DFT results

ordered Ba₀.₂₅Sr₀.₇₅O₂ [#25], shear strain of +1.12% between the [001] and [100] directions
functional: DFT-PBEsol
median energy of optical excitations: 9.351 eV
elastic strain energy: 0.243 meV atom⁻¹
shear stress: 0.395 GPa